First-principles data

With DFT-PBEsol, we obtain for C1 N3 Nb4 (Pmm2, No. 25) a mass density of 8.201 g/cm^3 and an average nearest-neighbor distance of 2.214 Å.
With TPSS, we obtain for S1 Se1 Sn2 (R3̄m, No. 166) (under biaxial strain of -2% in the (101̄0) plane) a volume per atom of 25.5 Å³/atom.
Calculations on lithium tantalum sulfide (Li₅TaS₅) (C2/m, No. 12) with LAK yield a ΔH_f of -1.37 eV per atom.
With DFT-PBEsol, we obtain for Al1 As1 In1 Sb1 (R3m, No. 160) a volume per atom of 28.7 Å³/atom.